Simulation summary

When monoclinic ordered Zr$_{0.5}$Ti$_{0.5}$Te$_{2}$ (P2/m) is calculated with r²SCAN+D4, the majority-minus-minority spin polarisation of the current is 0.0 %, the Fermi velocity (RMS average) is 3.64 10⁵ m/s, the lowest plasma frequency ω$_{p}$ along any direction is 1.30 eV, the ω$_{p}$ (maximum over directions) is 2.32 eV, the resistivity × mean free path (ρλ) is 50.3 10⁻¹⁶ Ω m² and the ρλ along the best axis is 36.7 10⁻¹⁶ Ω m².
When rhombohedral La$_{2}$CBr (R-3m) is calculated with DFT (r2SCAN), the majority-minus-minority spin polarisation of the current is 0.0 %, the lowest plasma frequency ω$_{p}$ along any direction is 1.13 eV, the ω$_{p}$ (maximum over directions) is 3.89 eV, the resistivity × mean free path (ρλ) is 23.2 10⁻¹⁶ Ω m², the ρλ along the best axis is 16.2 10⁻¹⁶ Ω m² and the resistivity × electron MFP, worst axis is 167.5 10⁻¹⁶ Ω m².
We ran DFT-PBE on cubic intermetallic TiVOs$_{2}$ (Fm-3m) and found that its majority-minus-minority spin polarisation of the current is 0.0 %.
When rhombohedral Nb$_{4}$C$_{3}$ (niobium carbide) (R-3m) is calculated with r²SCAN+rVV10, the majority-minus-minority spin polarisation of the current is 0.0 %, the Fermi velocity (RMS average) is 4.79 10⁵ m/s, the lowest plasma frequency ω$_{p}$ along any direction is 2.47 eV, the resistivity × mean free path (ρλ) is 20.4 10⁻¹⁶ Ω m², the ρλ along the best axis is 16.6 10⁻¹⁶ Ω m² and the resistivity × electron MFP, worst axis is 37.5 10⁻¹⁶ Ω m².
When K3Au4Zn5 (R3m) is calculated with r²SCAN+rVV10, the majority-minus-minority spin polarisation of the current is 0.0 %, the Fermi velocity (RMS average) is 6.90 10⁵ m/s, the lowest plasma frequency ω$_{p}$ along any direction is 3.52 eV, the resistivity × mean free path (ρλ) is 23.1 10⁻¹⁶ Ω m², the ρλ along the best axis is 21.0 10⁻¹⁶ Ω m² and the resistivity × electron MFP, worst axis is 28.6 10⁻¹⁶ Ω m².
We ran DFT (r2SCAN) on tetragonal intermetallic ReBe$_{12}$ (I4/mmm) and found that its majority-minus-minority spin polarisation of the current is 0.0 %, its lowest plasma frequency ω$_{p}$ along any direction is 4.35 eV, its ω$_{p}$ (maximum over directions) is 4.97 eV, its resistivity × mean free path (ρλ) is 15.9 10⁻¹⁶ Ω m², its lowest principal value of the ρλ tensor is 13.8 10⁻¹⁶ Ω m² and its resistivity × electron MFP, worst axis is 17.2 10⁻¹⁶ Ω m².
When hexagonal LiScSi (lithium scandium silicide) (P-62m) is calculated with DFT (r2SCAN), the majority-minus-minority spin polarisation of the current is 0.0 %.
When Nb2BAs (P63/mmc) is calculated with DFT (r2SCAN), the majority-minus-minority spin polarisation of the current is 0.0 %.
When hexagonal PaPtP (protactinium platinum phosphide) (P6$_{3}$/mmc) is calculated with DFT (r2SCAN), the majority-minus-minority spin polarisation of the current is 0.0 %, the lowest plasma frequency ω$_{p}$ along any direction is 1.01 eV, the ω$_{p}$ (maximum over directions) is 2.61 eV, the resistivity × mean free path (ρλ) is 35.6 10⁻¹⁶ Ω m², the ρλ along the best axis is 17.0 10⁻¹⁶ Ω m² and the resistivity × electron MFP, worst axis is 78.5 10⁻¹⁶ Ω m².
We ran r²SCAN+rVV10 on tetragonal Y$_{2}$Tl$_{3}$O$_{2}$ (yttrium thallium oxide) (P4/nmm) and found that its majority-minus-minority spin polarisation of the current is 0.0 %, its Fermi velocity (RMS average) is 8.76 10⁵ m/s, its resistivity × mean free path (ρλ) is 17.6 10⁻¹⁶ Ω m², its ρλ along the best axis is 11.8 10⁻¹⁶ Ω m², its ω$_{p}$ (maximum over directions) is 6.40 eV and its range of the plasma energy ħω_p over all directions (highest minus lowest) is 5.94 eV.
We ran DFT (r2SCAN) on hexagonal Zr$_{3}$Ru$_{3}$SiAs$_{2}$ (P-62m) and found that its majority-minus-minority spin polarisation of the current is 0.0 %.
We ran DFT (r2SCAN) on orthorhombic Sr$_{5}$LaAlSi$_{5}$ (strontium lanthanum aluminum silicide) (Amm2) and found that its majority-minus-minority spin polarisation of the current is 0.0 %, its lowest plasma frequency ω$_{p}$ along any direction is 1.29 eV, its ω$_{p}$ (maximum over directions) is 1.80 eV, its resistivity × mean free path (ρλ) is 67.1 10⁻¹⁶ Ω m², its ρλ along the best axis is 57.2 10⁻¹⁶ Ω m² and its resistivity × electron MFP, worst axis is 87.8 10⁻¹⁶ Ω m².
When Cs3Cd4As4 (I4/mmm) is calculated with DFT (r2SCAN), the majority-minus-minority spin polarisation of the current is 0.0 %, the lowest plasma frequency ω$_{p}$ along any direction is 0.28 eV, the ω$_{p}$ (maximum over directions) is 2.21 eV, the resistivity × mean free path (ρλ) is 50.7 10⁻¹⁶ Ω m², the ρλ along the best axis is 34.1 10⁻¹⁶ Ω m² and the Fermi velocity (RMS average) is 3.23 10⁵ m/s.
When hexagonal intermetallic ThRhGa (P-62m) is calculated with r²SCAN+rVV10, the majority-minus-minority spin polarisation of the current is 0.0 %, the Fermi velocity (RMS average) is 3.87 10⁵ m/s, the lowest plasma frequency ω$_{p}$ along any direction is 2.96 eV, the resistivity × mean free path (ρλ) is 18.1 10⁻¹⁶ Ω m², the ρλ along the best axis is 13.3 10⁻¹⁶ Ω m² and the resistivity × electron MFP, worst axis is 22.1 10⁻¹⁶ Ω m².
We ran r²SCAN+rVV10 on monoclinic Y$_{3}$CI$_{4}$ (C2/m) and found that its majority-minus-minority spin polarisation of the current is 0.0 %, its Fermi velocity (RMS average) is 3.75 10⁵ m/s, its lowest plasma frequency ω$_{p}$ along any direction is 0.32 eV, its resistivity × mean free path (ρλ) is 70.4 10⁻¹⁶ Ω m², its ρλ along the best axis is 24.4 10⁻¹⁶ Ω m² and its highest plasma frequency ω$_{p}$ in any direction is 2.79 eV.
We ran r²SCAN+rVV10 on orthorhombic intermetallic Ca$_{7}$Zn$_{4}$Ga$_{4}$ (Imm2) and found that its majority-minus-minority spin polarisation of the current is 0.0 %, its Fermi velocity (RMS average) is 4.84 10⁵ m/s, its lowest plasma frequency ω$_{p}$ along any direction is 1.12 eV, its resistivity × mean free path (ρλ) is 19.5 10⁻¹⁶ Ω m², its ρλ along the best axis is 11.9 10⁻¹⁶ Ω m² and its resistivity × electron MFP, worst axis is 137.4 10⁻¹⁶ Ω m².